non-crystalline In–Ga–Zn oxide with [In]:[Ga]:[Zn] = 3:2:1, O atom (bonded to 3 In at 2.08 to 2.15 Å), pristine, quenched model 6 by r2SCAN with semicore states (remark: such values missed their lab check; a learned potential made the glass) => quadrupole coupling C_Q of ¹⁷O 5.03 MHz
amorphous oxide of Ga and Zn in the atomic ratio 5:1, O atom (bonded to 3 Ga; 3.77 Å from the defect) at interstitial H (charge -1; as a hydroxyl; nearest metals Ga at 2.4 Å, Ga at 2.6 Å, Zn at 2.6 Å, Ga at 2.7 Å and Zn at 2.9 Å) by HSE06 on r2SCAN geometries (remark: such values missed their lab check; a learned potential made the glass; metals trap two of the electrons; includes a lasting rearrangement of the glass) => quadrupole coupling C_Q of ¹⁷O 6.33 MHz
amorphous oxide of In and Ga in the atomic ratio 1:2, O atom (bonded to 3 Ga; 2.69 Å from the defect) at an O vacancy (charge +2; the missing O was bonded to 2 In and 1 Ga; nearest metals In at 2.1 Å, Ga at 2.2 Å, In at 2.5 Å, In at 2.9 Å and In at 3.1 Å) by LAK on r2SCAN geometries (remark: such values missed their lab check; a learned potential made the glass; includes a lasting rearrangement of the glass) => quadrupole coupling C_Q of ¹⁷O 5.02 MHz
amorphous oxide of In and Ga in the atomic ratio 1:5, O atom (bonded to 1 In and 2 Ga; 3.26 Å from the defect) at interstitial H (charge -1; as a hydroxyl; nearest metals Ga at 2.4 Å, In at 2.6 Å, Ga at 2.7 Å, Ga at 2.9 Å and Ga at 2.9 Å) by HSE06 on r2SCAN geometries (remark: such values missed their lab check; a learned potential made the glass; metals trap two of the electrons, and in HSE06 such forms are almost never as stable as charge +1) => quadrupole coupling C_Q of ¹⁷O 6.49 MHz
amorphous oxide of Ga and Zn in the atomic ratio 2:1, O atom (bonded to 2 Ga and 1 Zn; 3.09 Å from the defect) at an O vacancy (charge 0; the missing O was bonded to 3 Ga; nearest metals Ga at 1.4 Å, Ga at 1.9 Å, Ga at 2.7 Å, Zn at 3.2 Å and Ga at 3.5 Å) by LAK on r2SCAN geometries (remark: such values missed their lab check; a learned potential made the glass) => quadrupole coupling C_Q of ¹⁷O 4.72 MHz
amorphous In-Ga-Zn oxide (In:Ga:Zn = 2:3:1), O atom (bonded to 2 In and 1 Ga; 3.54 Å from the defect) at an O vacancy holding one H (charge -1; as H on metal; the missing O was bonded to 1 In, 2 Ga and 1 Zn; nearest metals Zn at 1.6 Å, Ga at 2.0 Å, Ga at 2.1 Å, In at 2.5 Å and Ga at 2.9 Å) by DFT (r2SCAN) (remark: such values missed their lab check; a learned potential made the glass; it may ionize in a larger cell; metals trap two of the electrons, and in HSE06 such forms are almost never as stable as charge +1) => quadrupole coupling C_Q of ¹⁷O 4.99 MHz, field-gradient asymmetry η 0.29
amorphous oxide of In and Zn in the atomic ratio 1:2, O atom (of a hydroxyl; neighbours Zn at 2.07 Å (which has 4 O), Zn at 2.09 Å (4 O), Zn at 2.20 Å (4 O); H at 0.976 Å; 0.98 Å from the defect) at interstitial H (charge -1; as a hydroxyl; nearest metals Zn at 2.5 Å, Zn at 2.6 Å, Zn at 2.6 Å, In at 2.7 Å and In at 2.7 Å) by HSE06 on r2SCAN geometries (remark: such values missed their lab check; a learned potential made the glass; it may ionize in a larger cell; metals trap two of the electrons, and in HSE06 such forms are almost never as stable as charge +1; includes a lasting rearrangement of the glass) => quadrupole coupling C_Q of ¹⁷O -5.96 MHz, field-gradient asymmetry η 0.26
amorphous In-Ga-Zn oxide (In:Ga:Zn = 1:4:1), O atom (bonded to 1 In and 2 Ga; 2.81 Å from the defect) at an O vacancy (charge 0; the missing O was bonded to 3 Ga; nearest metals Ga at 1.5 Å, Ga at 1.6 Å, Ga at 2.6 Å, Ga at 3.5 Å and Zn at 3.5 Å) by LAK on r2SCAN geometries (remark: such values missed their lab check; a learned potential made the glass) => quadrupole coupling C_Q of ¹⁷O 4.90 MHz